DFT results

1. TlAgNpBr6 (P-31c): r2SCAN+rVV10 me* (∥ ab) 17 m_e, effective mass of electrons along the crystallographic c axis 21 m_e
2. YSb₃O₉ (No. 63): DFT (r2SCAN) electron effective mass along the a axis 0.37 m_e, effective mass of electrons along the crystallographic c axis 0.38 m_e, b-axis electron effective mass 0.39 m_e